Calculated properties

Calculations on Si3Ge (P-4m2) doped with lead to 3.8×10²⁰ cm⁻³ (1.04% of the silicon sites) (ordered alloy, periodic neutral dopants, 2Si+2Ge neighbor site, undoped r2SCAN lattice parameters, site sym. mm2, w/o SOC) with HSE06 on r2SCAN geometries (remark: this method missed its lab check; another form is close in energy, and other methods may prefer it) yield a computed change in E_g with doping (host-like valence edge to host-like conduction edge) of -0.038 eV.
Calculations on cerium-doped P6₃mc ZnO with 2.08% substitution on the zinc sublattice (8.8×10²⁰ dopant atoms/cm³) (q = 0 dopants in a periodic supercell, undoped-host r2SCAN lattice parameters, site symmetry C_s, scalar-relativistic) with LAK on r2SCAN geometries (remark: the same calculation in HSE06 missed its lab check; another form is close in energy, and other methods may prefer it; the relaxation didn't fully converge) yield a computed change in E_g with doping (host-like valence edge to host-like conduction edge) of 0.060 eV.